Formula & System & Functional & Remark & Activation energy from the adsorbed state [eV] & Barrier height relative to the separated reactants [eV] & E$_{a}$,rev [eV] \\
\hline
α-SiO$_{2}$ (cristobalite) (101) functionalized with 4.9 NH$_{2}$ groups per nm² & etch step (*O)3SiF + HF(g) → (*O)2SiF2 + *OH (HF breaking the Si-O back bond, with a neighbouring group of the surface as the proton's relay), 1.63 nm² surface cell & HSE06-D3(BJ)//r²SCAN+rVV10 with a ωB97M-V cluster correction & r2SCAN+rVV10 missed its lab check on barriers; the surface is metastable, as it has a lower form & 1.26 & 0.63 & 0.93 \\